crystal & symmetry & functional & result \\
\hline
Ag6Pt5 & C2/m & r²SCAN & closest Pt–Pt contact distance 2.73 angstrom; closest Ag–Ag contact distance 2.75 angstrom \\
FeLiNbSn & F-43m & r²SCAN & shortest Fe–Sn distance 2.65 angstrom; shortest Li–Nb distance 2.65 angstrom; shortest Nb–Fe distance 2.65 angstrom \\
AgAu4Zn4 & I4/m & r²SCAN & shortest Au–Zn distance 2.64 angstrom; shortest Ag–Zn distance 2.82 angstrom \\
SbVZr & I4/mmm & r²SCAN & shortest V–Sb distance 2.78 angstrom; shortest Zr–Sb distance 2.91 angstrom \\
F6K2MnSr & P2_1/c & r²SCAN+U & shortest Mn–F distance 2.12 angstrom; shortest Sr–F distance 2.39 angstrom; shortest K–F distance 2.64 angstrom \\
Br6IU & C2/m & r²SCAN+rVV10 & shortest U–Br distance 2.64 angstrom; shortest I–Br distance 2.70 angstrom \\
C20H22F4O6S2 & C2 & r²SCAN+rVV10 & shortest C–H distance 1.08 angstrom; closest C–C contact distance 1.39 angstrom; shortest C–F distance 1.40 angstrom; shortest O–S distance 1.43 angstrom; shortest C–O distance 1.45 angstrom \\
Ag13Au3 & Amm2 & r²SCAN & shortest Ag–Au distance 2.89 angstrom; closest Ag–Ag contact distance 2.90 angstrom \\